Computed values

At the hybrid DFT (HSE06) level, RuIr (P-6m2, hexagonal) shows a calculated band gap of 0.0 eV. At the hybrid DFT (HSE06) level, neutral antisite nickel on the zirconium sublattice in Zr3Ni4Si2 (P31m, trigonal) (27-atom cell) shows a density of states within about 0.4 eV of the Fermi level of 0.519 states/eV per atom.